Calculations on TiTaMnNi [F-43m] with MACE-MPA-0 (machine-learned potential) yield a heat of formation of -0.25 eV per atom. Calculations on TaWRu3 [Cmcm] with rev-vdW-DF2 (remark: doubtful: it includes the strain energy of another functional's geometry) yield a heat of formation of -0.03 eV per atom. Calculations on LuTiNO2 [I212121] with r²SCAN+rVV10 yield a heat of formation of -2.99 eV per atom. Calculations on Al3GaPSb3 [Amm2] with SCAN+rVV10 yield a heat of formation of -0.21 eV per atom. With GGA-PBEsol, we obtain for tetragonal zircon BiVO4 [I41/amd] a heat of formation of -2.05 eV per atom. With GGA-PBEsol, we obtain for Re2S2TeSe [Imm2] a heat of formation of -0.48 eV per atom. With GGA-PBEsol, we obtain for LaAuGe2 [R-3m] a heat of formation of -0.62 eV per atom. With BEEF-vdW, we obtain for AgCu5 [Pmmm] a heat of formation of 0.05 eV per atom. Calculations on Cs3Ag3As2 [R-3m] with r²SCAN yield a heat of formation of -0.45 eV per atom. With rev-vdW-DF2, we obtain for NaCd2GaSe4 [I-42m] a heat of formation of -0.69 eV per atom. Calculations on MgNi2In [P4/mmm] with TPSS yield a heat of formation of -0.16 eV per atom. With HSE, we obtain for ZrTiRuN3 [P312] a heat of formation of -1.02 eV per atom. With MACE-MPA-0 (machine-learned potential), we obtain for ZrNbV4 [F-43m] a heat of formation of 0.00 eV per atom. Calculations on Na2SrSiO4 [I-42m] with GGA-PBEsol yield a heat of formation of -2.50 eV per atom. With rev-vdW-DF2, we obtain for K2MgGeSe2S2 [C2] a heat of formation of -1.08 eV per atom. With GGA-PBEsol, we obtain for Ti3CO8 [P1] a heat of formation of -2.49 eV per atom.